Formula & Space group & Case & Theory & Remark & Result & experiment \\
\hline
rhombohedral ordered CdSe$_{0.2}$Te$_{0.8}$ & No. 160 & As incorporated on the Te sublattice (As$_\text{Te}$) (site 1 of 4), 1-in-16 replacement & LDA & doubtful: it includes the strain energy of another functional's geometry & substitution energy 1.35 eV & - \\
ordered Sc$_{0.5}$In$_{0.5}$N & - & film with its surfaces parallel to the (110) planes, around 9 Å thick, {100} surface in the parent cubic setting, substitutional Y on the outermost Sc sites & PBEsol & - & calculated band-gap energy 0.00 eV & - \\
SrCa2F6 & P-3m1 & (10-10) surface, 13.6 Å film & HSE06@PBE & - & calculated min. direct gap 7.790 eV & - \\
wurtzite InN & P63mc & (11-20) surface, 5.4 Å film & HSEsol & - & calculated band-gap energy 1.17 eV & bulk InN (P63mc): band gap 0.7 eV (300 K, direct) \\